Simulation summary

a Si dangling bond (backed by three O) near the interface of SiO2 on Si(001) (model 3), 3.6 Å into the amorphous SiO2 from interface 2, total charge 0, reaction: Si• + H2O → Si-OH + H by r2SCAN+rVV10 + transition-state theory with a kT/h prefactor (remark: one path at one site in one model; the released atom ends up bonded, not free; not checked against measurements) => log10 of the zero-point-energy-corrected forward reaction frequency in Hz (s⁻¹) at 125 °C 3.5, log10 of the zero-point-energy-corrected forward reaction frequency in Hz (s⁻¹) at 400 °C 7.6
a Si dangling bond (backed by three C) near the interface of SiO2 on the polar faces of 4H-SiC, 0.8 Å into the 4H-SiC from interface 1, the Si face, (0001), of 4H-SiC against SiO2, total charge 0, reaction: Si• + H2O → Si-OH + H by r2SCAN + transition-state theory with a kT/h prefactor (remark: one path at one site in one model; the released atom ends up bonded, not free; not checked against measurements) => log10 of the zero-point-energy-corrected forward reaction frequency in Hz (s⁻¹) at 125 °C -1.9, log10 of the zero-point-energy-corrected forward reaction frequency in Hz (s⁻¹) at 400 °C 4.4, log10 of the reverse-reaction rate per second with zero-point vibrational energy correction, 125 °C -21.0, log10 of the reverse-reaction rate per second with zero-point vibrational energy correction, 400 °C -6.9